First-principles data

Formula	Symmetry	Case	Theory	Remark	Result
FeNiN	No. 123	neutral nickel monovacancy (VNi), 24-atom cell	DFT-PBE	-	mean outward shift of the defect site's first shell of neighbours 0.004 Å; largest shift of a host atom 0.083 Å
PtPd₂NiSi₃Ge	No. 6	-	DFT-PBEsol	-	density of states within about 0.4 eV of the Fermi level 0.274 states/eV per atom; energy of mixing from PtPd2NiGe4 and PtPd2NiSi4 in the Pm structure -1.310 meV/atom
(110)-oriented B1 zirconium(III) nitride surface	-	9.7 Å film	DFT-PBEsol	-	surface energy 2.8 J/m²
MgZn2O3	Pmm2	Ag substituting for Zn (site 3 of 3), 12.5% Ag	PBEsol+D3(BJ)	-	net spin moment of the cell 0.998 μB; largest spin moment on one atom 0.283 μB
(001)-oriented Ta₂NbGe₃Si₃ surface	No. 5	13.4 Å film	DFT (LDA)	-	work function 4.6 eV
Ti3AgS3	P63/mmc	(0001) surface, 8.9 Å film	DFT-PBEsol	-	work function 3.6 eV
Sb2STe2	R3m	sheet, 1 layer	PBE+D3(BJ)	doubtful	ionization potential 4.8 eV
TiNbCo₄	No. 216	-	DFT-PBE	-	lattice constant a 6.690 Å
(001)-oriented GaAlS₃ surface	No. 12	20.6 Å film	PET-OMat-S+D3(BJ) (machine-learned potential)	-	surface energy 0.9 J/m²
Ti2CSi	Imm2	(100) surface, 5.9 Å film	DFT (LDA)	doubtful: it includes the strain energy of another functional's geometry	surface energy 2.5 J/m²
ordered In₀.₅Ga₁.₅O₃	No. 8	neutral oxygen monovacancy (VO) (site 4 of 6), 30-atom cell, from the pure elements	DFT-PBEsol	-	defect formation energy 4.4 eV
(100)-oriented nickel monosilicide surface	No. 59	9.0 Å film	WC	-	density of states within about 0.2 eV of the Fermi level 0.392 states/eV per atom